First-principles data

gas-phase reaction Fe(hfac)3 → Fe(hfac)2 + hfac, hfac: hexafluoroacetylacetonato; PBE0-D3(BJ) (remark: not checked against measurements; a ground state's spin is unsure); bond-breaking enthalpy at 298 K: 215.3 kJ/mol; reaction entropy ΔS_r (298 K, 1 bar): 210 J/(mol K)
diamond cubic Si, In_Si center, net spin 1 μB at charge 0 and 0 μB at charge -1; DD-r2SCAN (remark: depends on the cell's size); transition level ε(−1/0) measured from the VBM: 0.15 eV; transition level ε(−1/0) measured down from the CBM: 1.00 eV [measured: Si (Fd-3m): defect level above the valence band 0.16 eV (for In, deep acceptor)]
t-Hf0.5Zr0.5O2:Gd (P42/nmc) with 6.25% Gd on the cation sublattice and 1.56% charge-compensating V_O on the O sublattice, clamped to the polar phase's (001) plane at -2% biaxial strain, in its own lowest orientation, one quasi-random Hf15Zr15Gd2O63 cell; DFT-PBEsol (remark: not checked against measurements); shortest axis of the pseudocubic unit cell: 4.951 Å; intermediate pseudo-cubic cell parameter: 5.154 Å; longest cell edge in the pseudocubic setting: 5.186 Å
AlH3 adsorbate on the aluminum-terminated (001) face of θ-CuAl2; RPBE//rev-vdW-DF2 (remark: the same calculation in rev-vdW-DF2 missed its lab check); binding energy to the surface (negative if bound): -1.58 eV; formation energy from bulk Al and gaseous H2: -0.28 eV
amorphous InGaZnO4; HISS (remark: a learned potential made the glass; larger cells give narrower gaps); computed band gap including tail states: 3.39 eV
amorphous SiO2 with 4.1 OH/nm², reaction O-[C2H6ClSi]* + Ru(EtCp)2 → O-Ru(EtCp)* + [C2H6ClSi]EtCp (Ru(EtCp)2 = bis(ethylcyclopentadienyl)ruthenium) at a full inhibitor layer of dichlorodimethylsilane (bound by SiMe2Cl2 + H* → SiC2H6Cl* + HCl; 2.8 per nm²), less one molecule per cell,, 1.45 nm² cell, gas at 10 Pa; transition-state theory on optB88-vdW//r2SCAN+rVV10 (remark: not checked against measurements; from a constrained structure, not a true saddle; one patch of a glass that a learned potential made; the slab has a lower form; with estimated vibrations); base-10 logarithm of the unimolecular rate constant from the adsorbed state in s⁻¹ at 250 °C: -17.7
amorphous InZnO_x (In/Zn = 1/1), O atom (neighbours In at 2.11 Å (which has 5 O), In at 2.30 Å (6 O), In at 2.31 Å (6 O), Zn at 2.45 Å (5 O)), defect-free, quenched sample 2, 1 eV broadening, energy scale calibrated to ZnO's measured peak; LAK with a full core hole on r2SCAN geometries (remark: not checked against measurements; a learned potential made the glass); absolute height of the 1st of 2 peaks in the oxygen K-edge absorption spectrum: 0.98 Mb; peak absorption cross section at the oxygen K edge (2nd peak out of 2): 0.89 Mb
gas-phase reaction Zr2Br8 → 2 ZrBr4; PBE0-D3(BJ) (remark: not checked against measurements); 298 K dissociation enthalpy: 34.7 kJ/mol; reaction entropy ΔS at T = 298 K and p = 1 bar: 150 J/(mol K)
one nickel atom on an unsupported 1H-phase WS2 monolayer with one sulfur vacancy on the upper side; HSE06+rVV10 on r2SCAN+rVV10 geometries (remark: the same calculation in r2SCAN+rVV10 missed its lab check); binding strength at the deepest site, measured from the isolated atom (positive if bound): 3.53 eV; penetration transition-state energy vs. free atom: 1.52 eV; energy of the lowest-energy site referenced to the adatom on the pristine sheet: -1.44 eV; energy relative to an adatom on the pristine sheet at the transition state for passing through: 3.60 eV
a-In–Ga–Zn–O with cation ratio In:Ga:Zn = 3:1:2, Zn atom (bonded to 4 O at 1.93 to 2.11 Å), defect-free, quenched sample 7; LAK on r2SCAN geometries (remark: such values missed their lab check; a learned potential made the glass); C_Q(⁶⁷Zn): -20.7 MHz
(Ga, Li) co-doped anatase TiO2 (1 Ga_Ti + 1 Li_i in 8 f.u.), lowest arrangement found, stress-free, space group P222, the ideal anatase cell's axes a ≤ b; DFT-PBEsol (remark: the same calculation in r2SCAN+rVV10 missed its lab check); frequency of the a-polarised soft phonon: 62 cm⁻¹; soft-mode frequency along the b axis: 62 cm⁻¹; frequency of the c-polarised soft phonon: 76 cm⁻¹; soft-mode fraction of the ionic dielectric constant along a: 0.10; Δε_soft/ε_ion along b: 0.10; relative contribution of the soft mode to the lattice dielectric constant along c: 0.18
HfCl4 on the bare (111) surface of bixbyite In2O3, coverage 0.56 per nm², intact; HSE06-D3//r2SCAN+rVV10 (remark: not checked against measurements; partly dissociated, with a bond stretched by over 18%; at best metastable, as a reacted form is lower in r2SCAN+rVV10); ΔE_ads (negative means binding): -3.06 eV
hafnium silicide (HfSi) [Pnma], C_i center; RPBE (remark: not checked against measurements); ΔE_f relative to the most stable C site (Hf-rich limit set by E_f = 0 for a native defect): 1.81 eV; ΔE_f relative to the most stable C site (Si-rich limit set by E_f = 0 for a native defect): 0.00 eV; defect formation energy relative to the lowest-energy C site, with chemical potentials halfway between their extremes: 0.12 eV
freestanding (101)-oriented Hf0.5Zr0.5O2 thin film 8 cation layers thick, cut from the ferroelectric orthorhombic Pca2_1 phase, polar axis c, Hf and Zr in alternate planes, with 1 × (O replaced by 2 F) on each face per 37 Å² cell; r2SCAN+rVV10 (remark: not checked against measurements; it may have no barrier to the lower form; only metastable); cation layer 7–8 spacing (numbering from the +P face): 1.669 Å
the reaction RuH(PF3)4* → Ru(PF3)4* + H* on Ru(0001); rev-vdW-DF2 (remark: this method puts whole depositions too far uphill; a bond is so stretched that an adsorbate may be little more than its pieces); ΔE of reaction with adsorbates at infinite separation: -0.33 eV
H interstitial in an amorphous In-Ga mixed oxide (In:Ga = 1:1 by moles of metal), 180-atom sample no. 8; HISS + transition-state theory with r2SCAN prefactors (remark: a learned potential made the glass; the activation energy is too high, to judge by measurements; the highest saddle's energy is only estimated); Arrhenius E_a of defect diffusivity D, charge +1, 100–400 °C: 1.72 eV; log D_0 (base 10, D_0 in cm²/s) from the Arrhenius relation D = D_0 exp(-E_a/kT), q = +1, 100 to 400 °C: -0.5
the gas-phase reaction H2O + SiH(OSiH3)3 → H2 + Si(OH)(OSiH3)3, second reactant: a molecular model of a hydride; surface modeled: silica; transition-state theory with Eckart tunneling on CCSD(T)//ωB97X-D3(BJ) (remark: not checked against measurements); log10 k at 100 °C (high-pressure limit, k in cm³ molecule⁻¹ s⁻¹): -34.2; log10 k at 200 °C (high-pressure limit, k in cm³ molecule⁻¹ s⁻¹): -29.9; log10 k at 300 °C (high-pressure limit, k in cm³ molecule⁻¹ s⁻¹): -27.1; log10 k at 400 °C (high-pressure limit, k in cm³ molecule⁻¹ s⁻¹): -25.0
Ir(111) with adsorbed CH3CH(CH3)O; r2SCAN+rVV10//rev-vdW-DF2 (remark: the same calculation in rev-vdW-DF2 missed its lab check); formation energy relative to CH4(g), H2O(g) and H2(g): 1.86 eV
gas-phase dissociative electron attachment e⁻ + MgMe2 → MgMe⁻ + CH3; ωB97M-V//ωB97X-D3(BJ) (remark: not checked against measurements); thermodynamic energy threshold E_thr at 0 K: 1.94 eV
yttrium ruthenium silicide (YRu2Si2) [I4/mmm]; DFT-HSE06 (remark: not checked against measurements); a-axis ρ₀λ figure of merit in the constant-mean-free-path approximation: 17.1 ×10⁻¹⁶ Ω m²; ρλ along the c axis at constant λ: 10.2 ×10⁻¹⁶ Ω m²; ρλ averaged over directions at constant λ: 14.0 ×10⁻¹⁶ Ω m²
zinc blende BP [F-43m], La_B center, neutral, La relaxed off the site; HSE06 (partly with r2SCAN force constants) + T-matrix and Boltzmann transport (remark: the same calculation in r2SCAN missed its lab check; rough, as it's largely extrapolated to long waves; from a small supercell, whose images affect the defect strongly; rough, as an atom is too loosely held to be harmonic; the force constants are rough); κ_L at 300 K with 1 × 10²¹ defects/cm³: 20.5 W/m-K
amorphous Al2O3 on amorphous In3GaZn2O8, O vacancy with added 2 H (charge +4; 0.3 Å into the amorphous In3GaZn2O8 from the interface; nearest its centre are O at 2.0 Å, In at 2.2 Å and O at 2.3 Å) in a stack; PBEsol on HSE06 geometries (remark: atoms' shifts narrowly missed their lab check; one small model of the interface; includes a wider rearrangement of the stack; the passivant doesn't stay bonded at the defect; a lower structure may be missing); initial-state O 1s BE with the defect minus that without it, for one atom 2.0 Å from the defect center: -0.07 eV; initial-state In 3d BE with the defect minus that without it, for one atom 2.2 Å from the defect center: 0.50 eV; initial-state O 1s BE with the defect minus that without it, for one atom 2.3 Å from the defect center: 2.79 eV; initial-state Ga 2p BE with the defect minus that without it, for one atom 2.5 Å from the defect center: -0.01 eV; initial-state O 1s BE with the defect minus that without it, for one atom 2.5 Å from the defect center: 0.98 eV; initial-state Al 2p BE with the defect minus that without it, for one atom 2.7 Å from the defect center: 1.07 eV
ZrO2 (Pca2₁) doped with Ce at 6.25% of the cation sublattice, clamped to the polar phase's (001) plane at 0% biaxial strain, in its own lowest orientation, one quasi-random Zr30Ce2O64 cell; DFT (LDA) (remark: not checked against measurements); computed band-gap energy (counting any defect levels): 2.15 eV
aqueous process that converts HF + Sc(OH)2(NHSc(OH)2(H2O))(H2O) to Sc(OH)2(NH2)(H2O) + ScF(OH)2(H2O), undissociated molecules at 1 mol/L in pure water, no explicit solvent; LC-ωPBE-D3(BJ)/SMD//B3LYP-D4 (remark: checked against only a few measurements; the continuum hydrates HF too weakly); Gibbs free energy change for the reaction at 25 °C: -114.4 kJ/mol